Calculated properties

We ran TASK on r²SCAN geometries on ZnO (P63mc) with In on 6.25% of the Zn sites (2.6×10²¹ cm⁻³) (periodic array of neutral dopants, at the undoped r2SCAN lattice, no spin-orbit coupling) (remark: not checked against measurements) and found that its number of free electrons per dopant is 1.
When the reaction Ge-O + H2 → Ge-H + H-O of one molecule with one Ge-O bond in amorphous GeO2 (at one 1.74 Å bond picked as typical, with the attacked Ge bonded to 4 O, and the leaving O to 2 Ge at an angle of 126° to the bond) is calculated with rev-vdW-DF2 on r²SCAN+rVV10 geometries (remark: not checked against measurements; a learned potential made the glass), the energy of the molecule beside the bond before it reacts (relative to the free gas and the empty glass) is -0.06 eV.
When the reaction O-H* + Ru(EtCp)2 → O-Ru(EtCp)* + EtCpH (Ru(EtCp)2 = bis(ethylcyclopentadienyl)ruthenium) at a full inhibitor layer of acetic acid (bound by AcOH + OH* → C2H3O2* + H2O; 5.4 per nm²), less one molecule per cell, on amorphous Al2O3 with 7.2 OH per 100 Å² of surface (1.11 nm² cell, gas at 10 Pa) is calculated with transition-state theory on ωB97M-V//r²SCAN+rVV10 (remark: not checked against measurements; from a constrained structure, not a true saddle; one patch of a glass that a learned potential made; the reference layer relaxed to a lower form; the slab has a lower form; with estimated vibrations), the log10 of the net rate per site in s⁻¹, ignoring competing reactions (150 °C) is -22.2, the log10 of the net rate per site in s⁻¹, ignoring competing reactions (250 °C) is -18.4 and the log10 of the net rate per site in s⁻¹, ignoring competing reactions (350 °C) is -15.8.
When transition state 2 of the aqueous-phase Si(OSiH3)F2-OSiH3 + HCl reaction (Si–O scission, cluster model of SiO2) (3 further explicit waters, etchant at 1 mol/L, its parts already together, associative path; at this point: Si-Cl forms and H transfer) is calculated with B3LYP-D4/C-PCM, the Si-O distance (bond to the leaving group) is 1.781 Å, the magnitude of the imaginary frequency is 274 cm-1, the Si-Cl distance (forming bond) is 2.576 Å and the angle between the forming bond and the bond to the leaving group is 88 degrees.
We ran rev-vdW-DF2//r²SCAN+rVV10 on the reaction Hf* + 4 F* + 3 Zn(C2H5)2(g) → Hf vacancy + HfF(C2H5)3(g) + 3 ZnF(C2H5)(g) at a top Hf atom (originally bonded to 5 F and 1 O) on amorphous HfO2 with 6.7 F per nm² (1.19 nm² cell) (remark: r2SCAN+rVV10 missed its lab check on which materials etch; one patch of a glass that a learned potential made; the surface is metastable, as it has a lower form) and found that its overall reaction energy per atom removed is 6.89 eV.
When a Ga atom (bonded to 5 O; 2.70 Å from the defect) at interstitial H (charge -1; as a hydroxyl; nearest metals Ga at 2.3 Å, Ga at 2.6 Å, Ga at 2.7 Å, In at 2.8 Å and Ga at 3.1 Å) in a-In-Ga-O (cation ratio In:Ga = 1:2) is calculated with HSE06 on r²SCAN geometries (remark: such values missed their lab check; a learned potential made the glass; metals trap two of the electrons, and in HSE06 such forms are almost never as stable as charge +1; includes a lasting rearrangement of the glass), the quadrupole coupling C_Q of ⁷¹Ga is -16.9 MHz.
When substitutional Al on one Si site 2.5 Å below the Si-terminated (112) surface of tetragonal MoSi2 is calculated with rev-vdW-DF2 (remark: this method missed its lab check on pure metals), the substitution energy (Al taken from solid Al, Si returned to solid Si) is 0.19 eV and the segregation energy (from the like site 4.4 Å deep, negative if this site is favored) is 0.02 eV.
We ran HSE on an Au_Si center in 4H-SiC (on the hexagonal site of Si, net spin 3 μB at charge 0 and 2 μB at charge -1) (remark: from an extrapolated curve; such barriers missed their lab check, and real ones can be far lower) and found that its classical capture barrier from the configuration-coordinate curves (electron capture at charge 0) is 1.63 eV.
We ran optB88-vdW//rev-vdW-DF2 on the reaction CH3CH2CH2* → CH3CHCH2* + H* on Ru(0001) (remark: the same calculation in rev-vdW-DF2 missed its lab check) and found that its activation barrier from the adsorbed reactant is 0.19 eV.
When the tetragonal polymorph of Hf0.5Zr0.5O2 (P42/nmc) (clamped to the polar phase's (011) plane at -2% biaxial strain, in its own lowest orientation, one quasi-random Hf16Zr16O64 cell) is calculated with r²SCAN+rVV10 (remark: not checked against measurements), the mean optical permittivity is 4.96.
When the elementary step AlFI3* + * → AlFI2* + I* on Al3Ti(110) with Al termination is calculated with optB88-vdW//rev-vdW-DF2 (remark: the same calculation in rev-vdW-DF2 missed its lab check), the activation barrier from the adsorbed reactant is 0.58 eV.
When a Ga atom (bonded to 4 O; 2.75 Å from the defect) at interstitial H (charge -1; as a hydroxyl; nearest metals Ga at 2.4 Å, In at 2.4 Å, Ga at 2.6 Å, Ga at 2.7 Å and Ga at 3.3 Å) in non-crystalline In–Ga–Zn oxide with [In]:[Ga]:[Zn] = 1:4:1 is calculated with r²SCAN (remark: not checked against measurements; a learned potential made the glass; metals trap two of the electrons, and in HSE06 such forms are almost never as stable as charge +1; includes a lasting rearrangement of the glass; without the cell's charged background, about 0.2 eV higher per unit of positive charge; with the core hole its sign may differ), the initial-state Ga 1s binding-energy shift (relative to its element's mean in the defect-free film) is -0.25 eV and the initial-state Ga 1s binding-energy shift (relative to the same atom without the defect) is 0.14 eV.
When an O atom (bonded to 1 In and 3 Zn at 1.98 to 2.12 Å) in non-crystalline In–Ga–Zn oxide with [In]:[Ga]:[Zn] = 5:1:6 (defect-free, quenched sample 4) is calculated with r²SCAN (remark: such values missed their lab check; a learned potential made the glass), the quadrupole coupling C_Q of ¹⁷O is 2.90 MHz and the field-gradient asymmetry η is 0.50.
When an isolated slab of 4 cation layers cleaved from bulk rutile SnO2 (P42/mnm) along the (101) plane (bare) is calculated with r²SCAN+rVV10 (remark: not checked against measurements), the mean cation Bader charge in cation layer 1 (counted from the surface, mean of both faces) is 2.47 e and the mean cation Bader charge in cation layer 2 (counted from the surface, mean of both faces) is 2.59 e.
We ran HSE06 on r²SCAN geometries on a Zn atom (bonded to 5 O; to 4 O without the defect; 2.55 Å from the defect) at interstitial H (charge -1; as a hydroxyl; nearest metals Zn at 2.2 Å, Ga at 2.3 Å, Zn at 2.5 Å, Zn at 2.6 Å and Zn at 2.7 Å) in a-Ga-Zn-O (cation ratio Ga:Zn = 1:5) (remark: such values missed their lab check; a learned potential made the glass; metals trap two of the electrons, and in HSE06 such forms are almost never as stable as charge +1; includes a lasting rearrangement of the glass) and found that its quadrupole coupling C_Q of ⁶⁷Zn is 23.2 MHz.
We ran r²SCAN on a Si_Al center in tetragonal AlTiN2 [I4_1/amd, #141] (an ordered alloy) (remark: not checked against measurements) and found that its solution energy (against bulk Si and bulk Al) is 2.55 eV.